Within HSE, N on O's site with added H near the interface of amorphous HfO2 on amorphous InGaZn4O7 (6.7 Å into the amorphous InGaZn4O7 from interface 1) (remark: one site in one model; shallow levels aren't counted; the passivant doesn't stay bonded at the defect; includes a wider rearrangement of the stack; its depth differs with its charge) is found to have a stable defect charge at EF − EV = 0, with EV that of a-InGaZn4O7 of 4 e and a q at EF = E_CBM of amorphous InGaZn4O7 of 0.00 e. O-vacancy defect near the interface of an amorphous Al2O3 film on amorphous InGaZn4O7 (6.4 Å into the amorphous InGaZn4O7 from interface 1, at a site bonded to 1 Ga + 1 In + 2 Zn) was studied in HSE (remark: one site in one model; shallow levels aren't counted; a lower structure may be missing), where its stable defect charge at EF − EV = 0, with EV that of a-InGaZn4O7 equals 2 e and its q at EF = E_CBM of amorphous InGaZn4O7 equals 0.00 e.